Formula	Symmetry	System	Functional	Result	experiment
monoclinic C4OS5	Pc, #7	-	HSE12s	calculated min. direct gap 2.411 eV; hole effective mass (harmonic mean over directions) 1.950 m0	-
monoclinic C6Br3I3	C2/c, #15	-	HSE06+D3(BJ)	calculated min. direct gap 2.318 eV	-
tetragonal platinum(II) sulfide (PtS)	P42/mmc, #131	+1.5% biaxial strain parallel to (001), zero out-of-plane strain	rSCAN	calculated min. direct gap 0.634 eV	unstrained PtS (P42/mmc): optical gap 0.8 eV (298 K)
BeCaO2	I-42d	-	HSE06	calculated min. direct gap 6.705 eV; Voigt–Reuss–Hill shear modulus 47.41 GPa; VRH-averaged elastic modulus E 127.4 GPa; elastic stiffness coefficient c11 308.8 GPa; elastic stiffness coefficient c12 97.25 GPa; elastic stiffness coefficient c13 103.9 GPa	-
Y2ScGaN4	Pmm2	on the lattice of Y2ScInN4	r²SCAN	calculated min. direct gap 1.083 eV	-
rhombohedral BiMg2SbO6	R-3, #148	-	r²SCAN	calculated min. direct gap 3.564 eV	-
hexagonal PdSrO3	P63/mmc, #194	-	HSE06	calculated min. direct gap 3.535 eV; hole effective mass (harmonic mean over directions) 2.156 m0	-
monoclinic Sn2HgZnCu4Se6Te2	Cm, #8	+1.5% strain applied along the [010] axis	HSE03	calculated min. direct gap 0.232 eV	-